r²SCAN+SOC gives orthorhombic La3Zn2Sn2 (100) (Immm, no. 71) (8.9 Å film) (remark: doubtful: it includes the strain energy of another functional's geometry) a surface energy γ of 1.09 J m⁻². Stillinger-Weber (force field) predicts that Cd3Zn2S2Te3 (R3m) has a single-crystal elastic constant C44 of 22.66 GPa, a ν (Hill average) of 0.317, an aggregate compressional wave velocity VP of 4.025 km s⁻¹, an aggregate shear-wave velocity VS of 2.085 km s⁻¹ and a θD from elastic constants of 230.1 K. SevenNet-l3i5 (machine-learned potential) predicts that neutral V_S (site 3 of 4) in monoclinic Zn6S4SeTe (Cm, no. 8) (36-atom cell, from the pure elements) has a ΔEf of 3.39 eV. vdW-DF3-opt2 predicts that neutral O_i in orthorhombic Zr3TaN2 (Cmcm, no. 63) (24-atom cell) has a DOS near EF (about ±0.4 eV) of 0.463 states/eV per atom. PBEsol+DMFT gives tetragonal Cr2Pd9Sb (P4/mmm, no. 123) a largest paramagnetic-state d-shell local moment at long times of 4.288 Bohr magnetons and a largest instantaneous d-electron local moment of 4.384 Bohr magnetons. DFT (r2SCAN) gives neutral V_Ge (4-fold site) in tetragonal Sr2Pt4NiGe3 (P-4m2, no. 115) (30-atom cell) a mean outward NN displacement Δr around the defect of 0.076 angstrom and a maximum host-atom displacement of 0.104 angstrom. BEEF-vdW predicts that Rh_Ir in tetragonal LaIr2B2N (I4/mmm, no. 139) (1 in 10) has a DOS near EF (about ±0.4 eV) of 0.191 states/eV per atom. hybrid DFT (HSE06) gives tetragonal Sc3RhGa2 (110) (P4/mmm, no. 123) (9.3 Å film) a calculated Eg of 0.00 eV. DFT (r2SCAN) predicts that Pb_Al in tetragonal Cu9GaAl2 (P4/mmm, no. 123) (1 in 8) has an energy of substitution of 2.27 eV. WC predicts that NaSr4B3N6 (Im-3m) has a calculated Eg of 1.89 eV. r²SCAN+rVV10 predicts that Cr_Ge in orthorhombic copper germanate (1 in 6) (remark: not the ground state) has a largest atomic spin magnetic moment of 1.653 Bohr magnetons. hybrid DFT (HSE06) gives neutral V_Te (next to 3 Pd and 1 Ta) in a sheet of TaPdNiTe3 (36-atom cell) a DOS near EF (about ±0.4 eV) of 0.223 states/eV per atom. DFT (r2SCAN) gives Fe_Ni (site 4 of 4) in tetragonal Ni9Sn2Sb (P4/mmm, no. 123) (1 in 36) a lattice parameter a of 3.691 angstrom, a c lattice constant of 11.09 angstrom, a ⟨dNN⟩ (dopant site, 12-fold coordination) of 2.622 angstrom and a relative change in volume per atom of 0.399 %. TASK predicts that orthorhombic KLi2Sb (Pmmn, no. 59) has an electron effective mass of 0.66 m_0. DFT (r2SCAN) predicts that the (110) surface of MgHfZrPd (P4mm) (9.2 Å film) has a work function Φ of 3.88 eV. r²SCAN+SOC gives neutral V_Ga in rhombohedral Ba4Ag2Ga (R-3m, no. 166) (28-atom cell, from the pure elements) a ΔEf of 0.84 eV. r²SCAN+rVV10 gives trigonal Co2PtNiCu4 (11-20) (P3m1, no. 156) (5.1 Å film) (remark: doubtful: it includes the strain energy of another functional's geometry) a surface energy γ of 2.25 J m⁻². hybrid DFT (HSE06) predicts that the (311) surface of NbIr3 (Pm-3m) (5.9 Å film) has a DOS near EF (about ±0.2 eV) of 0.823 states/eV per atom. hybrid DFT (HSE06) gives Se_C (next to 6 Cr) in trigonal TaCrGaC (P-3m1, no. 164) (1 in 8) an energy of substitution of 2.52 eV. HSE12 predicts that Co_Pt (12-fold site) in tetragonal Ti5Pt3 (P-4m2, no. 115) (1 in 12) has a DOS near EF (about ±0.4 eV) of 0.441 states/eV per atom. DFT (PBEsol) predicts that Hf_Nb (12-fold site) in tetragonal Nb5Se4 (I4/m, no. 87) (1 in 15) has an energy of substitution of -0.17 eV. DFT-LDA predicts that S_Cl (site 2 of 2) in hexagonal NiCl2 (nickel(II) chloride) (P63mc, no. 186) (1 in 16) (remark: doubtful: it includes the strain energy of another functional's geometry) has an energy of substitution of 1.21 eV. optB86b-vdW gives neutral Bi_Ni (12-fold site) in tetragonal Ni5GaBi (P4/mmm, no. 123) (28-atom cell) a DOS near EF (about ±0.4 eV) of 0.587 states/eV per atom. DFT (r2SCAN) predicts that monoclinic LiAgLu2Te4 (P2/m, no. 10) has a calculated Eg of 1.04 eV.